[r²SCAN] Sc6Si2C(1 1 1) surface (#225), 15.0 Å thick film: ⟨d_NN⟩ = 2.374 Å, height difference between the highest and lowest nuclei in the film = 12.80 Å, minimum distance between any two atoms = 2.172 Å
[r²SCAN] Al3PtTi2(1 0 0) surface (#65), 9.5 Å thick film: ⟨d_NN⟩ = 2.687 Å, height difference between the highest and lowest nuclei in the film = 7.699 Å, minimum distance between any two atoms = 2.546 Å
[r²SCAN] trirutile V2WO6(1 0 0) surface, 7.0 Å thick film: ⟨d_NN⟩ = 1.858 Å, height difference between the highest and lowest nuclei in the film = 6.716 Å, minimum distance between any two atoms = 1.803 Å
[PBEsol] chalcopyrite GaAgS2(1 1 0) surface (#122), 8.0 Å thick film: ⟨d_NN⟩ = 2.291 Å, height difference between the highest and lowest nuclei in the film = 7.021 Å, minimum distance between any two atoms = 2.168 Å
[PBEsol] BiSnAu2, (001)-oriented film, ~8 Å thick ({10-10} of the parent hexagonal lattice), outermost Bi replaced by In: ⟨d_NN⟩ = 2.772 Å, thickness excluding van der Waals radii = 5.542 Å, nearest-neighbour separation between a substitutional atom and the host film = 2.766 Å
[r²SCAN] YScSi (I4/mmm), (001) surface, 7.6 Å film: ⟨d_NN⟩ = 2.951 Å, height difference between the highest and lowest nuclei in the film = 5.310 Å, minimum distance between any two atoms = 2.896 Å
[HSE06] Sr2SbBr(1 0 1) surface (#141), 11.6 Å thick film: ⟨d_NN⟩ = 3.175 Å, height difference between the highest and lowest nuclei in the film = 10.08 Å, minimum distance between any two atoms = 3.081 Å
[r²SCAN] monoclinic WP2(1 0 0) surface, 11.1 Å thick film: ⟨d_NN⟩ = 2.411 Å, height difference between the highest and lowest nuclei in the film = 9.473 Å, minimum distance between any two atoms = 2.242 Å
[r2SCAN+rVV10] ordered MoS1.5Te0.5 (#26), two-dimensional crystal, layer count 3: ⟨d_NN⟩ = 2.452 Å, thickness excluding van der Waals radii = 16.70 Å, mean interlayer spacing ⟨d⟩ = 6.609 Å
[r²SCAN] InIr2Nb2(1 0 0) surface (#127), 3.8 Å thick film: ⟨d_NN⟩ = 2.690 Å, height difference between the highest and lowest nuclei in the film = 3.452 Å, minimum distance between any two atoms = 2.636 Å
[PBEsol] CoIr(10-11) surface (#164), 4.4 Å thick film: ⟨d_NN⟩ = 2.366 Å, height difference between the highest and lowest nuclei in the film = 3.575 Å, minimum distance between any two atoms = 2.259 Å
[PBEsol] CaCuAl (I4/mmm), (100) surface, 8.6 Å film: ⟨d_NN⟩ = 2.639 Å, height difference between the highest and lowest nuclei in the film = 6.452 Å, minimum distance between any two atoms = 2.393 Å
[r²SCAN] AlWTa2(1 1 0) surface (#123), 9.4 Å thick film: ⟨d_NN⟩ = 2.705 Å, height difference between the highest and lowest nuclei in the film = 7.837 Å, minimum distance between any two atoms = 2.659 Å
[HSE06] SrPb2F6 (Immm), (001) surface, 18.6 Å film: ⟨d_NN⟩ = 2.485 Å, height difference between the highest and lowest nuclei in the film = 16.40 Å, minimum distance between any two atoms = 2.403 Å
[r²SCAN] GaTi2C MAX phase(10-10) surface (#194), 13.2 Å thick film: ⟨d_NN⟩ = 2.249 Å, height difference between the highest and lowest nuclei in the film = 11.96 Å, minimum distance between any two atoms = 2.028 Å
[r²SCAN] Ru4WTi3(11-20) surface (#166), 6.5 Å thick film: ⟨d_NN⟩ = 2.587 Å, height difference between the highest and lowest nuclei in the film = 4.536 Å, minimum distance between any two atoms = 2.526 Å